PBEsol gives tungsten dioxide [No. 14] a near-Fermi-level density of states (DOS, window half-width ≈ 0.4 eV) of 0.212 states/eV per atom.
PBE+D3(BJ) gives SnBi$_2$P$_2$I$_2$ [No. 160] (pressure: 1.5 GPa) an average volume per atom of 27.5 Å3/atom.